Computed values

Task: estimate the HISS result for Co5NiGa6 (space group Cmmm, orthorhombic).
Answer: density of states within about 0.4 eV of the Fermi energy 0.218 states/eV per atom, spin polarisation of the electronic states near the Fermi level -12.51 % and largest local spin magnetic moment μ_spin 1.576 Bohr magnetons

Q: What does r²SCAN+rVV10+SOC give for Ta6NbN7 (space group Pm, monoclinic)?
A: The density of states within about 0.4 eV of the Fermi energy is 0.039 states/eV per atom.

Task: estimate the PBEsol result for a substitutional platinum impurity at the nickel site (4-fold site) in Y2IrNi3Ga4 (space group C222, orthorhombic) (1 in every 9 substituted).
Answer: density of states within about 0.4 eV of the Fermi energy 0.601 states/eV per atom

Task: estimate the PBEsol result for a neutral missing platinum atom (10-fold site) in Pt3Ni5GeSi3 (space group Pm, monoclinic) (24-atom simulation cell).
Answer: density of states within about 0.4 eV of the Fermi energy 0.288 states/eV per atom